Calculated properties

## ordered ZnSe0.25S0.75 (P-43m), Be_{Zn}, ordered alloy
DD-RSH-CAM results
nearest-neighbour Be–S distance, charge state 0: 2.15 Å
Be off-site displacement, q = 0: 0.01 Å

## reaction Ru(dmpd)2* → Ru(dmpd)* + dmpd* on Ru(10-15) precovered with 5.9 NH per nm², 1.69 nm² cell, dmpd: 2,4-dimethylpentadienyl
RPBE//rev-vdW-DF2 results
remark: the layer rearranges into a higher form than its reference, and a lower one may exist; the search may have missed a lower arrangement of the layer; DFT didn't follow the whole path; the top lies below the separated reactants or products
ETS − E(gas-phase reactant): 1.70 eV

## amorphous InGaO_x (In/Ga = 1/5), O atom (bonded to 1 In and 3 Ga at 1.98 to 2.28 Å), defect-free quenched configuration #7
r2SCAN with semicore states results
remark: such values missed their lab check; a learned potential made the glass
¹⁷O C_Q: -2.39 MHz

## elementary step CH3CH* + O* → CH2CH* + OH* on Ir(100)
harmonic transition-state theory on RPBE//rev-vdW-DF2 results
log10 of the forward rate constant in s⁻¹ at 200 °C, per site at unit coverages: 3.7
log10 of the forward rate constant in s⁻¹ at 300 °C, per site at unit coverages: 5.3
log10 of the forward rate constant in s⁻¹ at 400 °C, per site at unit coverages: 6.4
log10 of the reverse rate coefficient in s⁻¹ per surface site at 300 °C, for unit coverages of the reacting species: 2.5